First-principles data

crystal, space group, functional, result
CaNb2F12, C2, r²SCAN+rVV10, 4d orbital population per Nb atom (occupied states) 2.2; mean energy of the filled niobium 4d states measured from the valence band edge -2.76 eV; 2p orbital population per F atom (occupied states) 5.5; mean energy of the filled fluorine 2p states measured from the valence band edge -1.20 eV
KGdPo2, R-3m, r²SCAN+rVV10 shifted to the HSE06 gap, refractive index n (λ → ∞) 2.69; high-frequency dielectric constant 7.25; real part of the complex refractive index at 589 nm 3.28; long-wavelength Δn 0.234; Δn at 589 nm 0.595; direct absorption onset at α = 1 μm⁻¹ 1.97 eV
C14H26AuF6N10Ni2O4P, P-1, r²SCAN+rVV10, elastic tensor component C44 9.2 GPa; elastic tensor component C55 10.5 GPa; elastic tensor component C66 7.7 GPa; elastic tensor component C14 0.7 GPa; elastic tensor component C15 1.6 GPa; elastic tensor component C16 3.0 GPa
Ta6Ru5Rh, C2/m, DFT (r2SCAN), elastic tensor component C11 393 GPa; elastic tensor component C12 209 GPa; elastic tensor component C13 198 GPa; elastic tensor component C22 382 GPa; elastic tensor component C23 193 GPa; elastic tensor component C33 420 GPa
CuFeIrS4, Imma, DFT (r2SCAN), plasma frequency 1.00 eV; root mean square (RMS) electron velocity on the Fermi surface 1.91 ×10⁵ m/s; ρ0λ product 107 ×10⁻¹⁶ Ω m²; lowest free-carrier plasma energy 0.40 eV; highest plasma frequency ωp in any direction 1.48 eV; resistivity scaling figure of merit ρλ for the best axis 55.6 ×10⁻¹⁶ Ω m²
Ba2SnGe3, Fmmm, DFT (r2SCAN), real part ε1 of the complex permittivity for 633 nm light 1.4; ε2 at 633 nm 9.6
CsCmNb2O7, Pmc2_1, r²SCAN shifted to the HSE06 gap, refractive index n (λ → ∞) 2.04; high-frequency dielectric constant 4.15; real part of the complex refractive index at 589 nm 2.08; long-wavelength Δn 0.054; Δn at 589 nm 0.050; Abbe no. 33
Gd2HfO5, Pnma, DFT (r2SCAN), band gap pressure coefficient 12.6 meV/GPa; calculated volume deformation potential of the band gap aV -1.62 eV; calculated aV (lowest direct gap) -1.42 eV; logarithmic volume derivative of the magnetic moment 0.02; bulk modulus (K) 129 GPa
Cs2Sr3I8, C2/m, r²SCAN+rVV10, electron effective mass along the b axis 0.34 m_0; effective mass of electrons along the ab-plane normal 0.48 m_0; me* along a 0.52 m_0
Cs3RbAu6S5, P31m, r²SCAN+rVV10, ΔHf -0.7 eV per atom
C14H15IO4S, P-1, r²SCAN+rVV10, 3p orbital population per S atom (occupied states) 2.8; mean energy of the filled sulfur 3p states measured from the valence band edge -4.85 eV; 5p orbital population per I atom (occupied states) 4.9; mean energy of the filled iodine 5p states measured from the valence band edge -1.54 eV
BiSc(BO3)2, R-3, r²SCAN + spin-orbit coupling, valence-band spin-splitting energy 0.00 meV; linear-in-k valence-band spin-splitting parameter 0.00 eV Å; spin splitting of the conduction band 0.00 meV; spin-splitting parameter α of the conduction band 0.00 eV Å